| compound | system | method | remark | result |
|---|---|---|---|---|
| OH-terminated amorphous SiO$_2$ (4.1 OH/nm²) | reaction O-H* + O-SiH3* → (O)2SiH2* + H2 (later ligand exchange; following O-H* + SiH3(NiPr2) → O-SiH3* + HNiPr2; the grafted Si is bonded to one O of the surface), 1.45 nm² cell | rev-vdW-DF2//r2SCAN+rVV10 | not checked against measurements; one patch of a glass that a learned potential made | reaction energy (to the separated products) -0.65 eV; reaction energy (to the adsorbed products, before desorption) -0.71 eV; desorption energy of the gaseous product 0.06 eV |
| amorphous InGaZnO4 | Zn atom (neighbours O at 1.90, 2.11, 2.12, 2.14 and 2.18 Å; nearest metal Ga at 2.82 Å), defect-free, quenched sample 2 | r2SCAN ΔSCF | not checked against measurements; a learned potential made the glass | core-level Zn 2p binding-energy shift (relative to its element's mean in the defect-free film) 0.00 eV |
| a-HfO$_2$ with a surface OH coverage of 6.7 per nm² | reaction MoO2Br2 → MoO2Br* + Br*, 1.19 nm² cell | r2SCAN+rVV10 | this method missed its lab check on barriers; a lower path may exist; one patch of a glass that a learned potential made; other bonds change too; the saddle may be that of another motion | activation barrier (from the adsorbed state) 0.66 eV; transition-state energy (relative to the separated reactants) -1.36 eV |